DFT results

| Compound | Symmetry | Functional | Result |
|---|---|---|---|
| La4Co3MnO12 | P-1 | r²SCAN+U | nearest-neighbour Mn–O distance 1.91 Å; nearest-neighbour Co–O distance 1.92 Å; nearest-neighbour La–O distance 2.42 Å |
| orthorhombic ScGaTe₃ | Pnma | HSE06 | computed smallest direct gap 1.31 eV; computed SOC-corrected band gap 1.04 eV; computed lowest direct energy gap with spin–orbit effects 1.04 eV |
| monoclinic KV₂IO₈ | C2/m | r²SCAN | computed smallest direct gap 2.21 eV; computed SOC-corrected band gap 1.73 eV |
| rhombohedral AlBr₃·6H₂O | R3̄c | r²SCAN+rVV10 | bromine 4p occupation number per atom 5.6; barycentre of the filled part of the Br 4p band referenced to the valence band edge Ev -0.94 eV |
| orthorhombic TiSn₇O₁₆ | Immm | r²SCAN | bulk modulus 210 GPa |
| monoclinic KNa₃Tl₂I₆ | C2/m | r²SCAN+rVV10 | computed smallest direct gap 3.42 eV; computed SOC-corrected band gap 2.97 eV |
| tetragonal AgBePO₄ | I4̄ | r²SCAN | nearest-neighbour P–O distance 1.54 Å; nearest-neighbour Be–O distance 1.64 Å; nearest-neighbour Ag–O distance 2.40 Å |
| tetragonal Tl₂CdSnS₄ | I4̄2m | r²SCAN+rVV10 | shear modulus 15.0 GPa; modulus of elasticity 39.4 GPa; ν 0.31; mass density 6.29 g/cc; bulk modulus of elasticity 33.4 GPa; universal anisotropic index 1.1 |